DFT results

formula & space group & method & remark & ΔE$_{mix}$ vs. I-42m Zr$_{3}$GeO$_{8}$ and I-42m Sn$_{3}$GeO$_{8}$ [meV atom⁻¹] \\
\hline
tetragonal ZrSn$_{2}$GeO$_{8}$ & I-4, No. 82 & GGA-PBEsol & doubtful: the cell and its end members may not have kept one structure & 6.672 \\